{"formula": "Sr2Pb6La4V5S22", "sg": "P-1", "case": "element: S", "xc": "DFT (r2SCAN)", "average S 2p3/2 screening shift [eV]": 0.25}